DFT results

We ran Boltzmann equation in r2SCAN on SnAg$_3$Te$_3$ (R$\bar{3}$, No. 148) and found that its mean width of the phonons, as a share of their frequency, in r2SCAN at 300 K is 13.3 %.
We ran Boltzmann equation in r2SCAN on CaGd4ON4 (I4/m) and found that its mean width of the phonons, as a share of their frequency, in r2SCAN at 300 K is 2.2 %.
When Ag$_2$SiTe$_2$Se (Cmc2$_1$, No. 36) is calculated with Boltzmann equation in r2SCAN, the mean width of the phonons, as a share of their frequency, in r2SCAN at 300 K is 9.5 %.
When Pt$_2$Ho$_5$Te$_2$ (Cmcm, No. 63) (temperature: 300) is calculated with Boltzmann equation in r2SCAN, the mean width of the phonons, as a share of their frequency, in r2SCAN at 300 K is 1.9 % and the share of the lattice thermal conductivity that is tunnelling between modes at 300 K by the Boltzmann equation in r2SCAN is 12.00 %.